Simulation summary

rutile GeO2 in P42/mnm, Mn on Ge's site; HSE06 (remark: this method missed its lab check on levels); ZPL (h⁺ capture at q = -1): 2.48 eV; d$_{FC}$ (hole capture, initial charge state -1): 1.06 eV; average phonon energy for hole capture in charge state -1: 84 meV; lower bound to the Huang-Rhys S factor for hole capture at a centre in charge state -1: 12.7; classical NMP hole-capture barrier (initial charge state -1): 0.47 eV; photoluminescence peak energy for radiative recombination of a valence-band hole with the defect in charge state -1: 1.42 eV
cubic Sc2O3 in Ia-3, vanadium (V, which isn't a vacancy) on Sc's site, on the 24d site with 6 O neighbours at a mean 2.12 Å; DD-RSH-CAM (remark: this method missed its lab check on levels); zero-phonon line for electron capture in charge state +1: 4.44 eV; reorganisation energy λ for electron capture by a centre of charge +1: 1.43 eV; average vibrational quantum for electron capture by a centre of charge +1: 81 meV; HR factor S, lower limit (e⁻ capture, charge state +1): 17.6; classical barrier height E$_{b}$ for radiationless electron capture at defect charge +1: 1.59 eV; peak emission energy E$_{em}$ for electron capture at charge +1 (if radiative): 3.01 eV
ordered Hf$_{0.5}$Zr$_{0.5}$O$_{2}$ in No. 4, bromine substitutional on oxygen (Br$_{O}$), ordered alloy, 2a site coordinated by 2 Zr, 1 Hf and 1 O at an average distance of 2.21 Å; r2SCAN with HSE06 band edges + a polaron self-interaction correction (remark: this method missed its lab check on levels); ZPL (h⁺ capture at q = 0): 4.75 eV; d$_{FC}$ (hole capture, initial charge state 0): 0.67 eV; average phonon energy for hole capture in charge state 0: 68 meV; lower bound to the Huang-Rhys S factor for hole capture at a centre in charge state 0: 9.8; classical NMP hole-capture barrier (initial charge state 0): 6.18 eV; luminescence band width at 300 K for capture of a hole by the defect with charge 0: 0.54 eV
ordered AlSb$_{0.125}$As$_{0.875}$ in No. 216, ruthenium substitutional on aluminum (Ru$_{Al}$), ordered alloy, 16e, local environment 3As+1Sb, average bond 2.49 Å; r2SCAN with HSE06 band edges; ZPL (h⁺ capture at q = 0): 0.90 eV; d$_{FC}$ (hole capture, initial charge state 0): 0.17 eV; average phonon energy for hole capture in charge state 0: 30 meV; lower bound to the Huang-Rhys S factor for hole capture at a centre in charge state 0: 5.6; classical NMP hole-capture barrier (initial charge state 0): 0.80 eV; luminescence band width at 300 K for capture of a hole by the defect with charge 0: 0.23 eV